TASK run on VSe in P63/mmc, -2% biaxial strain in the (0001) plane (remark: not the ground state) finished: net spin moment = 1.5 μ_B/atom
HSE06 hybrid DFT run on CaVIrGe2 in I-4m2 finished: net spin moment = 0.3 μ_B/atom
HSE06 hybrid DFT run on Mn6ZnSnN2 in P4/mmm finished: net spin moment = 2.2 μ_B/atom
r2SCAN meta-GGA run on Co3PtAl4 in Im-3m finished: net spin moment = 0.2 μ_B/atom